Simulation summary

With r2SCAN molecular dynamics, we obtain for the recoil ejection of Cl from the surface of chlorinated rutile TiO2(110), with 2.6 terminal Cl and 2.6 bridging Cl per nm² (topmost Cl, bonded to 1 surface Ti atom, initial velocity along the outward normal, 1.15 nm² supercell, T = 0 K) (remark: not checked against measurements) an outward kinetic energy left to the Cl once it has escaped (estimated after a recoil of 4.646 eV) of 0.18 eV and an outward kinetic energy left to the Cl once it has escaped (estimated after a recoil of 6.093 eV) of 1.72 eV.